DFT results

Formula	Symmetry	System	experimental value	Method	Remark	Result
alpha-quartz SiO$_{2}$	-	P = 8 GPa	SiO2 (quartz, P3121) at ambient pressure: band gap 9.0 eV (approximate)	HSE	-	calculated band gap 8.35 eV
BaZnO2	Cmcm	+1% biaxial strain in the (010) plane	-	PET-OMAD-S (machine-learned potential)	-	ΔE vs. the undeformed cell 1.375 meV per atom; ⟨σ$_{∥}$⟩ (tension positive) 1.476 GPa
In$_{2}$ZrF$_{6}$	C2/m	uniaxial strain ε = -2% along [100]	-	r²SCAN	without LO-TO splitting	highest phonon wavenumber at q = 0 (without LO–TO splitting) 582 cm-1
Si$_{5}$Se$_{7}$	C2/m	-	-	DFT-LDA	doubtful: it includes the strain energy of another functional's geometry	ΔH$_{f}$ -0.16 eV per atom
ThCr2Si2-type SrCo$_{2}$Si$_{2}$	-	(001) biaxial strain, ε = +1%	-	HSE	-	frequency of the lowest Γ-point optical mode (negative values denote imaginary frequencies) 153.6 cm-1
vacancy-ordered double perovskite Cs2HfBr6	Fm-3m	started as I4/m	-	DFT-LDA	-	calculated band gap 3.10 eV
AlAs	P4$_{2}$/mnm	-	AlAs (F-43m): band gap 2.16 eV (approximate)	HSE	-	calculated band gap 2.07 eV
LaIr	Cmcm	-	-	vdW-DF	-	electronic DOS in a window of about ±0.2 eV centered on the Fermi energy 0.261 states/eV per atom; average Fermi velocity 2.631 10⁵ m/s